DFT results

With DFT (r2SCAN), we obtain for Mg4Rh3Pd (No. 139) a volume-normalized absorption cross section of a small nanosphere in water (400–700 nm) of 23 μm²/μm³ and a volume-normalized absorption cross section of a small nanosphere in water (700–1350 nm) of 6.2 μm²/μm³.